| Formula | Symmetry | Case | Method | Remark | Total formation energy of the relaxed residual defects [eV] |
|---|---|---|---|---|---|
| SiGe | F-43m | Ge PKA, bonded to 4 Si, 144-atom cell at 0 K, kicked about 3° off [100], 52° from pointing at a bonded neighbour, on a line that passes 1.8 Å from the Si atom 4.2 Å ahead, one trajectory after a recoil of 17.2 eV | HSE06 on r2SCAN geometries | not checked against measurements | 7.12 |
| Si3N4 | - | recoiling Si atom, β-Si3N4 structure, bonded to 4 N, 182-atom cell at 0 K, kicked about 3° off the line of one of its bonds, away from that neighbour, 68° from pointing at a bonded neighbour, 87° from the c axis, on a line that passes 1.4 Å from the N atom 4.8 Å ahead, one trajectory after a recoil of 39.1 eV | HSE06 on r2SCAN geometries | not checked against measurements | 17.64 |